A two-dimensional structure of ordered Sn0.5Ge0.5S0.25Se0.75 [Pm, No. 6] (1 layer thick) was studied in HSE06 (remark: doubtful), where its E_vac − E_VBM equals 4.41 eV. A neutral native B interstitial (B(i)) in molybdenum tetraboride [Immm, No. 71] (25-atom supercell) was studied in revPBE, where its density of states within about 0.4 eV of the Fermi energy equals 0.155 states/eV per atom. Al at the Si position (Al(Si)) in ordered MgGe0.5Si0.5O3 [R3, No. 146] (1 in every 4 substituted) was studied in LDA (remark: doubtful: the moment doesn't fit the electron count, so bands are partly filled on this k-mesh), where its net magnetic moment of the simulation cell (spin only) equals 0.720 μB and its maximum local spin moment equals 0.045 μB. The (111) surface of L12 TiCo3 [Pm-3m] (4.1 Å film) was studied in PBEsol, where its mean nearest-neighbor separation equals 2.398 Å, its extent of the slab's atomic coordinates along the surface normal equals 2.139 Å and its smallest interatomic separation equals 2.373 Å. Within HSEsol, a sheet of Sb3GaSe4Te2 (remark: doubtful) is found to have an E_vac − E_VBM of 5.56 eV. Within CHGNet 0.3.0 (machine-learned potential), chalcopyrite lithium gallium telluride [I-42d, No. 122] is found to have a volume of 30.2 Å^3/atom. Within PBE+D3(BJ), a two-dimensional structure of PtS2SeSnTe [Pm, No. 6] (1 layer thick) (remark: doubtful: the gap is so narrow that the bands may be inverted) is found to have an electron band mass of 0.44 m_0. Within LDA, Cd at the Al position (Cd(Al)) (site 2 of 3) in ordered In0.5Al1.5O3 [R3, No. 146] (1 in every 12 substituted) (remark: doubtful: a missing or small moment may come from starting with too little spin, or none) is found to have a net magnetic moment of the simulation cell (spin only) of 0.000 μB and a maximum local spin moment of 0.000 μB.